Sc8PtAu2 [C2/m] / DFT-r2SCAN / ρλ product along the least favorable axis 155 ×10⁻¹⁶ Ω m²
LaAuGa2Al [Imm2] / DFT-r2SCAN / ρλ product along the least favorable axis 25.3 ×10⁻¹⁶ Ω m²
Ti3MnFe4 [P4/mmm] / DFT-r2SCAN / optical dielectric constant (real part, 633 nm) 3.1 / imaginary part of the relative permittivity at 633 nm 18
KMgMnBr₆ [P3̄1c, #163] / r2SCAN+U+rVV10 / theoretical band gap Eg of the nonmetallic spin channel 4.09 eV